{"compound": "P42/nmc HfO2 containing 12.5 cation% Al, 6.25 cation% Ge and compensating vacancies on 3.12% of O sites", "system": "stress-free, one quasi-random Hf26Al4Ge2O62 cell", "method": "DFT-LDA", "remark": "the same calculation in r2SCAN+rVV10 missed its lab check; the polar phase is strongly distorted; the tetragonal cell is distorted, and is tetragonal only on average", "relative energy (polar Pca2_1 phase = 0) [meV per formula unit]": -78.5}
{"compound": "tetragonal (P42/nmc) HfO2 with Mn on 6.25% of the cation sites and compensating vacancies on 3.12% of the O sites", "system": "stress-free, one quasi-random Hf30Mn2O62 cell", "method": "r²SCAN+rVV10", "remark": "the tetragonal cell is distorted, and is tetragonal only on average", "Z*(Mn), mean [e]": 2.49, "Z*(Hf), mean [e]": 5.20, "Z*(O), mean [e]": -2.60}
{"compound": "gas-phase reaction SiMe2(OMe)2 + NH3 → SiMe2(NH2)(OMe) + MeOH", "method": "ωB97M-V//PBE0-D3(BJ)", "remark": "not checked against measurements", "ΔH(298 K) of reaction [kJ mol⁻¹]": 50.7, "reaction Gibbs free energy at 298 K and 1 bar [kJ mol⁻¹]": 44, "reaction Gibbs free energy at 500 K and 1 bar [kJ mol⁻¹]": 37, "reaction Gibbs free energy at 700 K and 1 bar [kJ mol⁻¹]": 30}
{"compound": "Mo3Si", "space_group": "Pm-3n", "system": "free-standing 0.78 nm thick (110) film, 9 atomic layers, both faces Si-terminated", "method": "PBEsol on rescaled r²SCAN geometries", "remark": "not checked against measurements", "formation energy per atom relative to the bulk compound at 0 K (chemical potential of excess atoms taken from silicon in the diamond structure) [eV atom⁻¹]": 0.420, "E_excess/A_nominal at 0 K (surplus atoms vs. diamond Si) [J m-2]": 1.81}
{"compound": "reaction Ti(CH3CH(CH3)O)2* + H* → Ti(CH3CH(CH3)O)* + CH3CH(CH3)OH* on Si-terminated C49-TiSi2(021) (axes a < c < b)", "method": "r²SCAN+rVV10//rev-vdW-DF2", "remark": "this method puts whole depositions too far uphill; the surface itself rearranges", "ΔE_rxn (species adsorbed separately) [eV]": 1.30}
{"compound": "bond scission in Mo(HBr)(NH2)* to give Mo(NH2)* and HBr* on a β-Mo2N(001) slab terminated by Mo and N atoms", "method": "rev-vdW-DF2", "remark": "this method puts whole depositions too far uphill", "ΔE_rxn (species adsorbed separately) [eV]": 0.13}
{"compound": "bare cubic TaN(100), distorted", "system": "butylphosphonic acid adsorbed, 1.54 nm² cell, gas at 10 Pa", "method": "transition-state theory on optB88-vdW//r²SCAN+rVV10", "remark": "not checked against measurements; a structure isn't fully relaxed; its electronic state is in doubt; the adsorbed molecule has all but reacted; the ideal slab's distortion is peculiar to this cell", "log10 θeq of the intact molecule at 250 °C, neglecting reactions": 0.0}
{"compound": "a-In–Ga–Zn–O with cation ratio In:Ga:Zn = 2:1:1", "system": "Zn atom (bonded to 4 O; 3.57 Å from the defect) at an O vacancy holding one H (charge +1; as H on metal; the missing O was bonded to 1 In and 2 Ga; nearest metals In at 1.9 Å, Ga at 2.4 Å, Ga at 2.7 Å, Zn at 3.2 Å and Zn at 3.3 Å)", "method": "HSE06 on r²SCAN geometries", "remark": "such values missed their lab check; a learned potential made the glass; the sign means little, as η is near 1", "nuclear quadrupole coupling constant C_Q of ⁶⁷Zn [MHz]": -21.7}
{"compound": "am-InGaZnO4", "system": "O atom (bonded to 1 Ga and 3 Zn at 1.81 to 2.17 Å), defect-free, quenched sample 4", "method": "r²SCAN with semicore states", "remark": "such values missed their lab check; a learned potential made the glass", "C_Q (e²qQ/h) of ¹⁷O [MHz]": 2.28}
{"compound": "Al6Re", "space_group": "Cmcm, #63", "system": "Al randomly substituted for Re, 6.1 per 100 lattice sites, or 43% of the Re sites, atoms at rest, averaged over directions", "method": "PBEsol + Kubo-Greenwood", "remark": "not checked against measurements; the perfect host distorts too", "ρ0 [μΩ·cm]": 80.8, "ρ_res/c (c = defect concentration) [μΩ cm per % of sites]": 13}
{"compound": "the gas-phase oxidative addition Rh(CH2CHCH2)(CO) + HCl → RhH(CH2CHCH2)Cl(CO)", "method": "CCSD(T)//ωB97X-D3(BJ)", "remark": "the same calculation in ωB97M-V missed its lab check on transition metals' reaction enthalpies", "molar reaction enthalpy ΔrH at T = 298 K [kJ mol⁻¹]": -101.2}
{"compound": "CH3CH2O* on Ru(0001) at an EtCp precoverage of 1.9 nm⁻²", "system": "1.59 nm² cell", "method": "RPBE//rev-vdW-DF2", "remark": "the same calculation in rev-vdW-DF2 missed its lab check on clean surfaces; the clean surface's cell may differ in width", "adsorption energy penalty vs. the clean surface (positive = weaker binding) [eV]": 0.24}
{"compound": "TS geometry for migration of atomic oxygen into the IrAl(110) surface terminated by both Al and Ir", "system": "2.0 O atoms/nm², between its most stable site up to 2.15 Å deep and that 2.15 to 4.3 Å deep", "method": "rev-vdW-DF2", "remark": "a whole plane shifted sideways, so it may depend on the slab's size", "vertical offset of O above the highest atoms of the clean substrate [Å]": -3.02, "O–Al nearest-neighbour distance [Å]": 1.77, "O–Ir nearest-neighbour distance [Å]": 2.08, "Bader charge on O [e]": -1.39}
{"compound": "Cu3Au", "space_group": "Pm-3m", "system": "superlattice intrinsic stacking fault on (111), with a shift of 1/3[-1-12]", "method": "RPBE on r²SCAN geometries", "remark": "the same calculation in r2SCAN missed its lab check", "planar fault energy [mJ/m²]": 48.3}
{"compound": "a-In–Ga–Zn–O with cation ratio In:Ga:Zn = 1:3:2", "system": "O atom (bonded to 2 Ga and 1 Zn at 1.85 to 2.05 Å), defect-free, quenched sample 3", "method": "HSE06 on r²SCAN geometries", "remark": "such values missed their lab check; a learned potential made the glass", "C_Q (e²qQ/h) of ¹⁷O [MHz]": 3.97}
{"compound": "polar Pca2₁ phase of Hf0.5Zr0.5O2 with 6.25 cat.% Ce", "system": "(001) film at -1% biaxial strain, one quasi-random Hf15Zr15Ce2O64 cell", "method": "HSE06 on r²SCAN+rVV10 geometries", "remark": "not checked against measurements", "calculated electronic band gap (counting any defect levels) [eV]": 4.07}
{"compound": "bare Al(111) slab", "system": "O atom (bonded to 2 H, and to Al of the surface) of intact adsorbed H2O, coverage 0.91 per nm²", "method": "r²SCAN ΔSCF on r²SCAN+rVV10 geometries", "remark": "its lab check passed, but had no case like this", "O 1s core-electron binding energy (CEBE) from EF on a scale anchored to one measured line [eV]": 534.29}
{"compound": "gas-phase dissociation GaH(NMe3) → GaH + NMe3", "method": "CCSD(T)//ωB97X-D3(BJ)", "remark": "not checked against measurements", "bond strength (BDE, 0 K) [eV]": 0.62}
{"compound": "W(110) (clean surface)", "system": "reaction HfCp(NMe2)3 → C11H22HfN3* + H* (by C-H scission; HfCp(NMe2)3 = (cyclopentadienyl)tris(dimethylamido)hafnium) at a full inhibitor layer of acetylacetone (enol) (bound by Hacac → C5H7O2* + ½ H2; 2.7 per nm²), 1.48 nm² cell, gas at 10 Pa", "method": "transition-state theory on rev-vdW-DF2//r²SCAN+rVV10", "remark": "not checked against measurements; a product has no bond to the surface, and might desorb; assumes that the H is carried off; with estimated vibrations", "common logarithm of the net per-site reaction rate in s⁻¹ at 150 °C, competition from other reactions ignored": -26.2, "common logarithm of the net per-site reaction rate in s⁻¹ at 250 °C, competition from other reactions ignored": -22.5, "common logarithm of the net per-site reaction rate in s⁻¹ at 350 °C, competition from other reactions ignored": -20.0}
{"compound": "amorphous Ti47N33O20 with one added Cu atom", "system": "relaxed from the largest voids, mean over sites", "method": "r2SCAN meta-GGA", "remark": "not checked against measurements; a learned potential made the glass; the glass settled further at some sites", "insertion energy relative to bulk Cu [eV]": 1.61}
{"compound": "NEt3 adsorbed on hydroxylated monoclinic ZrO2(-111), with 4.5 bridging OH per nm²", "system": "coverage 0.75 per nm², intact", "method": "r²SCAN+rVV10", "remark": "not checked against measurements", "adsorbate binding energy Eb (more negative = stronger binding) [eV]": -0.97}
{"compound": "SiH2OC(CH3)(CHC(CH3)(O))* → acac* + SiH2* on Ir(111)", "system": "acac: acetylacetonate", "method": "harmonic transition-state theory on r²SCAN+rVV10//rev-vdW-DF2", "remark": "the same calculation in rev-vdW-DF2 missed its lab check on barriers; only an estimate, as no saddle converged; further bonds break past the saddle", "log₁₀(k_−1/s⁻¹), reverse step, per site with θ = 1 for each reacting adsorbate, T = 300 °C": 13.1}
{"compound": "hydroxylated m-HfO2(-111) with terminal and bridging OH coverages of 2.3 and 2.3 nm⁻²", "system": "surface O atom (bonded to 3 Hf; 1.3 Å below the surface's top heavy atom; one of 3 alike)", "method": "r²SCAN+rVV10", "minimum bond distance r_min(O–Hf) [Å]": 2.15, "longest O–Hf bond [Å]": 2.19}
{"compound": "gas-phase reaction cyclo[CH(CH(CH3)2)CH2CH2CH(CH3)CH2CH2] → cyclo[C(CH3)CH2CH2CH(CH(CH3)2)CH2CH] + H2", "method": "RPBE//PBE0-D3(BJ)", "remark": "not checked against measurements", "enthalpy change for the reaction at 298 K [kJ mol⁻¹]": 73.9}